BiNi2Y5 (space group I4/mcm) | PBEsol | volume 24.1 Å^3/atom
ordered Sn0.2Si0.8C (space group R3m) | LDA | direction-averaged hole mass mh (harmonic mean) 0.617 m0
ordered Zn1.5Cd1.5Sb2 (space group P-42m), at 6 GPa | PBEsol | length of lattice vector a 6.416 Å | cell parameter along the c axis 5.966 Å | density ρ 6.900 g/cm³ | mean nearest-neighbor separation 2.679 Å | average of the 4 shortest interatomic distances from the Zn site 2.624 Å
BiY2SbO7 (space group Imma) | PBE | volume 14.1 Å^3/atom
Sc2InN3 (space group P-3m1), +1.6% biaxial strain in the (0001) plane | SevenNet-0 (machine-learned potential) | E_strained − E_unstrained 6.606 meV per atom | average in-plane stress (tensile positive) 5.498 GPa
Mn2FeTe3 (space group R32), -1.5% biaxial strain in the (0001) plane | PBE | magnetization M 1.57 μB/atom
In2BAlN4 (space group Pm) | PBEsol | formation energy per atom -0.31 eV per atom
SnZr2HfO8 (space group Amm2), +1% biaxial strain in the (010) plane, other dimensions held | PBE | mean nearest-neighbor separation 2.061 Å | shortest bond length from Sn to its first coordination sphere 2.050 Å | distance from tin to the furthest atom in its first coordination sphere 2.096 Å
Mo2WTaS8 (space group Imm2), +3.6% biaxial strain in the (010) plane, other dimensions held | GFN1-xTB (tight binding) | mean density of states in a window of roughly ±0.4 eV centred on EF 0.303 states/eV per atom
Li4LaCaGe4 (space group C2/m) | PET-OMAD-S (machine-learned potential) | B0 41 GPa
CuMgSrSb2 (space group P3m1) | PBEsol | volume 26.7 Å^3/atom
PtRhW6 (space group P4/mmm) | PBE (remark: doubtful: it includes the strain energy of another functional's geometry) | formation energy per atom 0.08 eV per atom